Calculated properties

* protactinium dicarbide (No. 139), (001) surface, film thickness 15.2 Å: PBEsol surface energy 1.77 J/m²
* MnFe (Pm-3m), (110) surface, 5.9 Å film: PBEsol surface energy 3.11 J/m²
* Y2AlSnSi2 (C2/m), (010) surface, 4.2 Å film: PBE (remark: doubtful: it includes the strain energy of another functional's geometry) surface energy 0.93 J/m²
* AuCuSn₂ (No. 187), (11-20) surface, film thickness 8.5 Å: r2SCAN (remark: doubtful: it includes the strain energy of another functional's geometry) surface energy 0.78 J/m²